First-principles data

Crystal, Symmetry, Method, Enthalpy of formation [eV/atom], experiment
cubic V6CoSi, Pm-3, DFT-r2SCAN, -0.30, -
monoclinic Cs2Cd2InAlTe6, C2, DFT-HSE06, -0.81, -
orthorhombic Ag2TeS, Cmc2_1, r²SCAN+rVV10, -0.01, -
MnRhSn, P63/mmc, DFT-r2SCAN, -0.40, -
orthorhombic Tl2Ti2GeMoO10, Pna2_1, r²SCAN+U, -2.25, -
orthorhombic V2O5, Pnma, r²SCAN+D4, -2.49, "V2O5 (Pmmn): formation enthalpy -373 kcal/mol, or -2.31 eV/atom (298 K)"
orthorhombic Ba3Pt4As4, Immm, DFT-r2SCAN, -1.00, -
ZnSc15N16, Im-3m, DFT-r2SCAN, -2.00, -